Simulation summary

tetragonal HfSnO₄ (P-42₁m), Hᵢ⁰ center, 24-atom cell, from the pure elements / r²SCAN / formation energy 1.85 eV
cubic Ca₆InO₈ (Fm-3m), Caᵢ⁰ center, 30-atom cell, from the pure elements / r²SCAN / formation energy -8.74 eV
cubic Ir₇Pt (Fm-3m), Oᵢ⁰ center, 32-atom cell, Pt-rich / r²SCAN / formation energy 2.59 eV
Ca2BiI (R-3m), neutral I vacancy, 28-atom cell, from the pure elements / PET-OMat-S (machine-learned potential) / formation energy 3.38 eV
orthorhombic Zr₃Pd₄P₄ (Immm), Pd_Zr⁰ center (14-fold site), 33-atom cell, from the pure elements / GGA-PBEsol / formation energy 3.02 eV
monoclinic AgCu₄F₈ (C2/m), V_Cu⁰ center (site 1 of 2), 26-atom cell, from the pure elements / GGA-PBEsol (remark: doubtful) / formation energy 0.63 eV
rhombohedral Y₂SnC (R-3m), Hᵢ⁰ center, 28-atom cell, from the pure elements / GGA-PBEsol / formation energy -0.43 eV
GaAl5PAs5 (R3), neutral As vacancy (site 2 of 3), 24-atom cell, from the pure elements / DFT-LDA (remark: doubtful: it includes the strain energy of another functional's geometry) / formation energy 3.83 eV
tetragonal Nb₂CrRuN₂ (P4mm), V_N⁰ center (next to 1 Cr and 5 Nb), 24-atom cell, from the pure elements / MACE-MPA-0 (machine-learned potential) / formation energy 2.10 eV
monoclinic ordered PdSe₀.₅S₁.₅ (Pc), V_Pd⁰ center (site 2 of 2), 24-atom cell, from the pure elements / DFT-LDA (remark: doubtful: it includes the strain energy of another functional's geometry) / formation energy 1.96 eV
MnSnIn4S8 (R3m), neutral Sn-on-S antisite (next to 3 In and 1 Sn), 28-atom cell, from the pure elements / r²SCAN (remark: not the ground state; doubtful) / formation energy 2.41 eV
orthorhombic BaMg₂S₃ (Immm), V_Ba⁰ center, 30-atom cell, from the pure elements / DFT-LDA (remark: doubtful: it includes the strain energy of another functional's geometry) / formation energy 7.19 eV
tetragonal In₃BiTe₄ (I4/mmm), V_Bi⁰ center, 32-atom cell, from the pure elements / r²SCAN / formation energy -0.15 eV
rhombohedral YInSe₂ (R-3m), Hᵢ⁰ center, 28-atom cell, from the pure elements / vdW-DF2 (remark: doubtful: it includes the strain energy of another functional's geometry) / formation energy 1.47 eV
rhombohedral SnGe₁₃ (R3m), V_Ge⁰ center (site 13 of 13), 42-atom cell, Sn-rich / PET-OMat-S (machine-learned potential) / formation energy 0.86 eV
tetragonal Ta₈Pt (I4/mmm), Hᵢ⁰ center, 27-atom cell, Ta-rich / r²SCAN / formation energy -0.30 eV
orthorhombic ordered Cd₀.₇₅Zn₀.₂₅O (Cmmm), V_Cd⁰ center (site 2 of 2), 32-atom cell, from the pure elements / DFT-LDA (remark: doubtful: it includes the strain energy of another functional's geometry) / formation energy 4.49 eV
Ca2Cu4PtGe3 (P-4m2), neutral Ge vacancy (4-fold site), 30-atom cell, from the pure elements / r²SCAN+SOC (remark: doubtful) / formation energy 1.60 eV
Cs2PdI2Br4 (I4/mmm), neutral I-on-Pd antisite, 36-atom cell, from the pure elements / GAM (remark: doubtful: it includes the strain energy of another functional's geometry) / formation energy 2.14 eV
MgCdZn6S8 (P-42m), neutral Zn vacancy (site 3 of 3), 32-atom cell, from the pure elements / DFT-LDA (remark: doubtful: it includes the strain energy of another functional's geometry) / formation energy 4.30 eV
rhombohedral Ag₄Al₃ (R3), Al_Ag⁰ center (site 1 of 2), 28-atom cell, Ag-rich / GGA-PBEsol / formation energy 0.42 eV
hexagonal W₂TiMoTe₈ (P-6m2), Oᵢ⁰ center, 36-atom cell, from the pure elements / GGA-PBEsol (remark: doubtful: it includes the strain energy of another functional's geometry) / formation energy -1.55 eV
hexagonal TlInSb₄ (P6/mmm), Sb_Tl⁰ center, 36-atom cell, from the pure elements / r²SCAN (remark: doubtful) / formation energy 1.23 eV
orthorhombic Na₂NiVF₇ (Imma), neutral vanadium-on-nickel antisite, 44-atom cell, from the pure elements / HSE (remark: not the ground state; doubtful: two programs disagree under PBEsol) / formation energy -2.22 eV
Al3NP2 (P-4m2), neutral P-on-Al antisite (site 2 of 3), 48-atom cell, from the pure elements / HSE (remark: doubtful: it includes the strain energy of another functional's geometry) / formation energy 3.14 eV
W2Mo3S4Se6 (Cm), neutral S-on-Se antisite (site 6 of 6), 30-atom cell, from the pure elements / rVV10 / formation energy -0.59 eV
rhombohedral Sb₃Te₂ (R-3m), V_Te⁰ center, 65-atom cell, Te-rich / DFT-LDA (remark: doubtful: it includes the strain energy of another functional's geometry) / formation energy 0.65 eV
Au5In8Sb2 (Cm), neutral In vacancy (site 3 of 8), 45-atom cell, from the pure elements / GGA-PBEsol / formation energy 0.57 eV
PdAu4In (C2/m), neutral Pd vacancy, 36-atom cell, from the pure elements / PET-OMAD-S (machine-learned potential) / formation energy 0.90 eV
Hf3Zr3NiSb2 (P31m), neutral Ni-on-Hf antisite, 27-atom cell, from the pure elements / MACE-MPA-0 (machine-learned potential) / formation energy 1.04 eV
monoclinic ordered Sn₀.₅Si₁.₅GeC (C2), V_Si⁰ center (site 2 of 2), 32-atom cell, from the pure elements / GGA-PBEsol / formation energy 3.00 eV
tetragonal ordered BaIn₂.₅Al₁.₅ (P-4m2), V_In⁰ center (site 3 of 4), 30-atom cell, from the pure elements / GGA-PBEsol / formation energy 1.22 eV